Computed values

At the ωB97M-V//r²SCAN+rVV10 level, the etch step (*O)3Si(OH) + HCl(g) → (*O)2SiCl(OH) + *OH (HCl breaking the Si-O back bond) on OH-covered SiO₂ (101) surface (α-cristobalite model) with 4.9 (Si-O)3Si-OH groups per nm² (surface area of 1.63 nm² per cell) (remark: r2SCAN+rVV10 missed its lab check on barriers) shows an activation barrier (from the adsorbed state) of 1.29 eV, a transition-state energy (relative to the separated reactants) of 0.96 eV, a reverse barrier of 0.10 eV and an overall barrier (largest rise from any state to a later one) of 1.29 eV.
According to rev-vdW-DF2//r²SCAN+rVV10, the reaction PH3(g) → PH2* + H* (dissociative adsorption) at the two atoms of one dimer (bare Si and bare Si) on clean Si(001)-2×1, strained by −1.5% in its plane (2.29 nm² cell) (remark: r2SCAN+rVV10 missed its lab check on barriers) has an activation barrier (from the adsorbed state) of 0.72 eV, a transition-state energy (relative to the separated reactants) of -0.42 eV and a reverse barrier of 1.69 eV.